DFT results

Compound & Symmetry & Case & Theory & Remark & Result \\
\hline
YBi$_2$Cu$_3$O$_6$ & C2/m, No. 12 & - & HSE & - & mean interatomic distance between yttrium and its 6 nearest neighbouring atoms 2.281 angstrom; mean interatomic distance between bismuth and its 6 nearest neighbouring atoms 2.388 angstrom \\
Zr$_3$Ta$_2$C$_5$(100) slab & C2/m, No. 12 & t$_{film}$ = 14.0 Å & HSEsol & - & work function Φ 4.72 eV \\
Ti6Bi2N & P-3m1 & (0001) surface, 9.6 Å film & GGA-PBEsol & - & calculated electronic band gap 0.00 eV \\
Zn$_8$S$_7$Se & P-4m2, No. 115 & substitutional In impurity at the Zn site (InZn) (site 3 of 4), doped with 6.25% indium & BEEF-vdW & doubtful: the moment doesn't fit the electron count, so bands are partly filled on this k-mesh & calculated max. energy gap near E$_F$ 1.435 eV; calculated HOMO-LUMO gap 0.000 eV \\